Calculated properties

Within DFT-PBEsol, Cs5AuBr4 in I4/mmm (remark: without LO-TO splitting) is found to have a top zone-centre optical mode of 91 cm-1. NiGeSb in R-3m was studied in PET-OMat-S (machine-learned potential), where its elastic stiffness c11 equals 110.3 GPa, its elastic stiffness c12 equals 50.79 GPa, its elastic stiffness c13 equals 35.17 GPa, its elastic stiffness c33 equals 103.8 GPa and its elastic stiffness c44 equals -7.53 GPa.